First-principles data

[r²SCAN+rVV10] Be1 I4 Na2 in No. 121: magnetic moment = 0.00 Bohr magnetons per atom
[r²SCAN] Cs1 Hf2 In1 O12 Rb3 Sb1 Zr1 in No. 156: magnetic moment = 0.00 Bohr magnetons per atom
[r²SCAN] ZnGeF6 in R-3: magnetic moment = 0.00 Bohr magnetons per atom
[HSE06+D3] Mg2AsCl in I-42d: magnetic moment = 0.00 Bohr magnetons per atom
[r²SCAN+rVV10] S1 Se1 Ti4 in No. 99: magnetic moment = 0.00 Bohr magnetons per atom
[GGA-PBEsol] GaThO in R-3m (remark: the magnetic order is undecided): magnetic moment = 0.08 Bohr magnetons per atom
[r²SCAN] RbLiAl8V2O18 in P-3m1: magnetic moment = 0.00 Bohr magnetons per atom
[r²SCAN+U+rVV10] V2Si2O8(OH)2·H2O in No. 18: magnetic moment = 0.00 Bohr magnetons per atom
[r²SCAN+rVV10] gamma-P3N5 in Imm2: magnetic moment = 0.00 Bohr magnetons per atom
[r²SCAN+rVV10] Cu17 Na2 in No. 129: magnetic moment = 0.00 Bohr magnetons per atom
[r²SCAN+U] Fe7 O16 Si4 Zn1 in No. 14: magnetic moment = 0.00 Bohr magnetons per atom
[r²SCAN] O56 Sc16 Si15 Sn1 in No. 166: magnetic moment = 0.00 Bohr magnetons per atom
[r²SCAN] Ag24 Bi1 Pd11 in No. 8: magnetic moment = 0.00 Bohr magnetons per atom
[r²SCAN] Co3 Ir1 Mn2 Si2 in No. 115: magnetic moment = 1.25 Bohr magnetons per atom
[HSE] Ag1 Cd1 I3 in No. 148: magnetic moment = 0.00 Bohr magnetons per atom
[r²SCAN+U] Ba5 Co5 F1 O13 in No. 9: magnetic moment = 0.00 Bohr magnetons per atom
[r²SCAN] N1 Ta1 in No. 189: magnetic moment = 0.00 Bohr magnetons per atom
[HSE06+D3] H32 I7 N8 O32 Tc1 in No. 81: magnetic moment = 0.00 Bohr magnetons per atom
[r²SCAN+rVV10] Al2 S1 Te2 in No. 9: magnetic moment = 0.00 Bohr magnetons per atom
[r²SCAN+rVV10] As2 Ge1 O7 in No. 4: magnetic moment = 0.00 Bohr magnetons per atom
[revTPSS] Co1 Ga1 Nb4 in No. 124: magnetic moment = 0.00 Bohr magnetons per atom
[r²SCAN] Ir8 Nb1 in No. 139: magnetic moment = 0.00 Bohr magnetons per atom
[r²SCAN] Lu2 Mg3 Pb3 in No. 193: magnetic moment = 0.00 Bohr magnetons per atom
[HSE06+D3] Al1 P1 S4 in No. 82: magnetic moment = 0.00 Bohr magnetons per atom